DFT-r2SCAN predicts that a neutral Pt vacancy in YPt2Al (R-3m) (32-atom cell) has a density of states within about 0.4 eV of the Fermi level of 0.458 states/eV per atom.
DFT-r2SCAN gives InLa5Te4 (I4/m, #87) a density of states within about 0.4 eV of the Fermi level of 0.494 states/eV per atom.
DFT-PBEsol predicts that vanadium substituting for Zr in InNiRuZr (F-43m, #216) (1 of 8 replaced) has a density of states within about 0.4 eV of the Fermi level of 0.739 states/eV per atom.
r2SCAN+D3(BJ) gives a neutral C-on-As antisite defect (C_As) in Ti4C2AsP (P-6m2, #187) (calculated in a cell of 32 atoms) a density of states within about 0.4 eV of the Fermi level of 0.506 states/eV per atom.